crystal, case, theory, remark, "interlayer separation Δz between cation planes 1 and 2 (plane 1 at the surface, two-face average) [angstrom]", "interlayer separation Δz between cation planes 2 and 3 (plane 1 at the surface, two-face average) [angstrom]", "interlayer separation Δz between cation planes 3 and 4 (plane 1 at the surface, two-face average) [angstrom]"
antipolar Pbca Hf0.5Zr0.5O2 (001) slab in vacuum (6 cation layers), "indexing cell: 10.0 × 5.2 × 5.1 Å, cation order: alternating Hf/Zr planes, biaxial strain: -3%, adsorbates: none", r²SCAN+rVV10, not checked against measurements, 2.562, 2.592, 2.587